Computed values

## BaPbTi2O6 (#160)
r2SCANh results
volume: 13 Å³/atom